DFT results

near-interface O vacancy complexed with 2 H atoms at Al2SiO5/GaN(0001), 0.8 Å from the Ga-face GaN (0001) interface (interface 1) into the amorphous Al2SiO5 | HSE06 (remark: one site in one model; not checked against measurements) | binding energy (positive if bound) relative to 2 separate atoms of interstitial H 2.8 Å into the amorphous Al2SiO5 (Fermi level at the CBM of GaN) 0.08 eV